Computed values

Crystal, Symmetry, Functional, Remark, Result
Al4Au3SnY2, P-4m2, r2SCAN, -, C11 153 GPa; C12 60.9 GPa; C13 88.7 GPa; C33 140 GPa; C44 36.7 GPa; C66 43.6 GPa
C20H24N2, P-1, r²SCAN+rVV10, -, C45 -1.7 GPa; C46 2.2 GPa; C56 -1.4 GPa
Co5P3Y, Pnma, r2SCAN, -, C11 346 GPa; C12 127 GPa; C13 118 GPa; C22 313 GPa; C23 128 GPa; C33 374 GPa
MgRh2Sc, Fm-3m, r2SCAN, -, C11 228 GPa; C12 96.8 GPa; C44 65.5 GPa
Ba4PtSr, Cmcm, r2SCAN, elastically unstable, C11 23.4 GPa; C12 10.9 GPa; C13 6.7 GPa; C22 23.2 GPa; C23 5.3 GPa; C33 25.5 GPa
BKO8P2Zn, C2/c, r2SCAN, -, C11 60.5 GPa; C12 -0.9 GPa; C13 25.8 GPa; C22 114 GPa; C23 46.9 GPa; C33 86.2 GPa
SrCoGe2O6, C2/c, r²SCAN+U, -, C11 183 GPa; C12 82.0 GPa; C13 76.0 GPa; C22 154 GPa; C23 72.4 GPa; C33 196 GPa
Bi4Ca10O3, I4/mmm, r²SCAN+rVV10, -, C11 93.3 GPa; C12 36.4 GPa; C13 39.2 GPa; C33 49.6 GPa; C44 33.5 GPa; C66 44.1 GPa